Computed values

BaMg6Ag2 in P4/mmm, substitutional In impurity at the Mg site (In_Mg) (site 2 of 3), 8.33% In by LDA -> electronic density of states near the Fermi level (within about 0.4 eV) 0.492 states/eV per atom
CsCl-type YbIn by r²SCAN (remark: doubtful: the average over energy may be far from the value at the Fermi level itself, and can even change the other way) -> electronic density of states near the Fermi level (within about 0.4 eV) 5.383 states/eV per atom
CdSnAsSb in R3m, substitutional Li impurity at the Cd site (Li_Cd), 1 in 7 by HSE06 -> electronic density of states near the Fermi level (within about 0.4 eV) 0.186 states/eV per atom
HfTaVC2 in R3m, neutral antisite Ta on the Hf sublattice (Ta_Hf), 35-atom cell by PBEsol -> electronic density of states near the Fermi level (within about 0.4 eV) 0.387 states/eV per atom
La5Ru2Au in Fmmm, neutral Ru vacancy (V_Ru), 32-atom cell by v2-sregTM -> electronic density of states near the Fermi level (within about 0.4 eV) 1.042 states/eV per atom
NbWS3Se, substitutional Br impurity at the Se site (Br_Se) in a sheet, 1 in 6 by PBEsol -> electronic density of states near the Fermi level (within about 0.4 eV) 0.418 states/eV per atom
SnPt7Al4 in Cm, close pair by r²SCAN -> electronic density of states near the Fermi level (within about 0.4 eV) 0.298 states/eV per atom, pair interaction energy (negative = attractive) 1.000 eV
WMoGeSi3 in P4mm by SCAN -> electronic density of states near the Fermi level (within about 0.4 eV) 0.114 states/eV per atom
Ti3RuPd4 in P4/mmm, neutral Ti vacancy (V_Ti) (14-fold site), 32-atom cell by HSE06 -> electronic density of states near the Fermi level (within about 0.4 eV) 0.408 states/eV per atom
Nb4IrPd3Si4 in Pm, neutral interstitial C (C_i), 24-atom cell by HSE12s -> electronic density of states near the Fermi level (within about 0.4 eV) 0.388 states/eV per atom
Sc5NO5 in C2/m by vdW-DF -> electronic density of states near the Fermi level (within about 0.4 eV) 0.254 states/eV per atom
Si5C3 in P3m1, neutral C vacancy (site 2 of 3), 32-atom cell by r²SCAN -> electronic density of states near the Fermi level (within about 0.4 eV) 0.093 states/eV per atom
PdAu in C2/m, substitutional Zn impurity at the Au site (Zn_Au), 1 in 18 by LDA -> electronic density of states near the Fermi level (within about 0.4 eV) 0.895 states/eV per atom
CaPt2In7 in Fmmm by PBEsol (remark: doubtful: it relaxed to a cell whose proportions differ from the given one's by over 8%) -> electronic density of states near the Fermi level (within about 0.4 eV) 0.358 states/eV per atom
Ba2ZnSi3 in Fmmm by r2SCAN-L -> electronic density of states near the Fermi level (within about 0.4 eV) 0.408 states/eV per atom
β-zirconium monosilicide, substitutional In impurity at the Zr site (In_Zr), 1 in 12 by PBEsol -> electronic density of states near the Fermi level (within about 0.4 eV) 0.405 states/eV per atom